First-principles data

the Si-N cleavage reaction in silicon nitride wet etching by aqueous NH2O⁻ (model cluster Si(NH2)3-N(SiH3)2) (3 extra explicit H2O, [etchant] = 1 M, associative pathway) was studied in LC-ωPBE-D3(BJ)/SMD//B3LYP-D4 (remark: this method missed its lab check), where its relative Gibbs energy of the pre-reactive complex (25 °C, separated reactants as zero) equals 22.3 kJ mol⁻¹, its ΔG‡(TS1) vs. separated reactants (Si–O formation, 25 °C) equals 97.0 kJ mol⁻¹, its ΔG of the adduct intermediate with respect to the separate reactants at 25 °C equals 37.9 kJ mol⁻¹, its Gibbs free energy of TS2 (Si–N bond cleavage) relative to the separated reactants at 25 °C equals 67.6 kJ mol⁻¹ and its ΔGPC relative to isolated reactants (T = 25 °C) equals 4.5 kJ mol⁻¹.
Within ωB97M-V/C-PCM//B3LYP-D4, silicon–oxygen bond rupture in a cluster model of P2O5–SiO2 glass, Si(OH)3-OPO(OH)2, through acid hydrolysis with the H3O⁺ ion in aqueous media (3 extra explicit H2O, [etchant] = 1 M, associative pathway) (remark: this method missed its lab check; probably too high, as the hydronium must stay beside the bond) is found to have a relative Gibbs energy of the pre-reactive complex (25 °C, separated reactants as zero) of 12.7 kJ mol⁻¹, a ΔG for forming the first intermediate, an adduct, from the separate reactants at 25 °C of 47.8 kJ mol⁻¹, a Gibbs free energy of the second intermediate (adduct) relative to the separated reactants at 25 °C of 62.6 kJ mol⁻¹ and a ΔGPC relative to isolated reactants (T = 25 °C) of 14.7 kJ mol⁻¹.
the Si-Si oxidation step for Si in HCl/H2O2/H2O solution (cluster model: Si(SiH3)F2-SiH3) (stepwise oxidation mechanism, with 3 additional explicit waters, etchant as a preformed complex at 1 M) was studied in r2SCAN-D4/SMD//B3LYP-D4 (remark: this method missed its lab check), where its relative Gibbs energy of the pre-reactive complex (25 °C, separated reactants as zero) equals 21.9 kJ mol⁻¹, its ΔG of the adduct intermediate with respect to the separate reactants at 25 °C equals 42.3 kJ mol⁻¹, its free energy of the second transition state (Si–O bond forming, Si–Si and O–O bonds breaking, hydrogen transfer) with respect to the isolated reactants at 25 °C equals 40.2 kJ mol⁻¹ and its ΔGPC relative to isolated reactants (T = 25 °C) equals -530.8 kJ mol⁻¹.
Within PBE0-D3(BJ)/SMD//B3LYP-D4, the SiH3-SnH3 + CH3C(O)OOH reaction in water (Si-Sn bond oxidation, cluster model of SiGeSn) (3 additional explicit water molecules, 1 M etchant, single-step oxidation) (remark: this method missed its lab check) is found to have a relative Gibbs energy of the pre-reactive complex (25 °C, separated reactants as zero) of 24.1 kJ mol⁻¹, a Gibbs energy of the transition state relative to the separated reactants (Si-O forms, Sn-O forms, Si-Sn breaks, O-O breaks and 2 H transfers, 25 °C) of 93.7 kJ/mol and a ΔGPC relative to isolated reactants (T = 25 °C) of -385.5 kJ mol⁻¹.